formula & symmetry & system & experiment & theory & result \\
\hline
ZnS & P3m1 & ε$_{biax}$ = -1% in the (10$\bar{1}$0) plane & unstrained ZnS (sphalerite, F-43m): band gap 3.6 eV (at Γ) & DD-r²SCANH & calculated minimum direct band gap 3.942 eV \\
CsKO & P4/nmm & - & - & revPBE0 & calculated minimum direct band gap 3.194 eV \\
GeSi$_{4}$C$_{5}$ & I$\bar{4}$ & - & - & HSEsol & calculated minimum direct band gap 2.903 eV \\
Mg$_{5}$Se$_{3}$Te$_{2}$ & R3m & - & - & HSE & calculated minimum direct band gap 2.543 eV; directionally averaged hole effective mass (harmonic mean) 0.538 m0 \\